compound; symmetry; case; method; remark; specific surface energy [J m-2]
tetragonal Zr₆AuAg(100) surface; No. 139; thickness t = 6.7 Å; HSE06; doubtful: it includes the strain energy of another functional's geometry; 1.70
monoclinic CuInGa₃(100) surface; No. 11; thickness t = 11.9 Å; MS1; doubtful: it includes the strain energy of another functional's geometry; 0.69
TlSbO4; Cmmm; (100) surface, 10.3 Å film; TM; doubtful: it includes the strain energy of another functional's geometry; 1.82
orthorhombic MnIr₅(010) surface; No. 65; thickness t = 11.4 Å; r²SCAN; doubtful: it includes the strain energy of another functional's geometry; 2.97
hexagonal CaYPt₄In₂(11-20) surface; No. 187; thickness t = 6.8 Å; PBEsol; -; 1.24
tetragonal TaWAu(100) surface; No. 129; thickness t = 8.2 Å; PBEsol; -; 2.71
orthorhombic BaAg₅Zn₂(010) surface; No. 71; thickness t = 11.4 Å; HSE06; doubtful: it includes the strain energy of another functional's geometry; 0.67
BiInO3; R3c; (11-20) surface, 8.8 Å film; PBEsol; -; 0.99
hexagonal Ir₃Zn(11-20) surface; No. 187; thickness t = 8.2 Å; HSE06; doubtful: it includes the strain energy of another functional's geometry; 2.61
rhombohedral Ca₂Mg₂Cu(11-20) surface; No. 166; thickness t = 5.2 Å; HISS; doubtful: it includes the strain energy of another functional's geometry; 0.60
tetragonal B₂CS(110) surface; No. 122; thickness t = 10.2 Å; r2SCAN+rVV10; -; 1.94
ThCr2Si2-type NdCo₂P₂(101) surface; -; thickness t = 3.5 Å; PET-OMat-S (machine-learned potential); -; 1.27
hexagonal YCuSi(11-20) surface; No. 187; thickness t = 8.1 Å; r²SCAN; -; 1.67
Fe3Co2Ni; P4mm; (110) surface, 3.5 Å film; PET-OMat-S (machine-learned potential); -; 2.41
orthorhombic NbRhNi₂(001) surface; No. 59; thickness t = 4.6 Å; r²SCAN; -; 2.68
orthorhombic BaCrO₄ (barium chromate); No. 63; (001) slab, thickness t = 11.9 Å; PET-MAD-S 1.6 (machine-learned potential); -; 0.29